Simulation summary

Compound, Space group, Case, Functional, Calculated VBM–CBM gap [eV]
GaAl5N5P, P3m1, "+3% biaxial strain in the (0001) plane, other dimensions held", r2SCAN meta-GGA, 0.0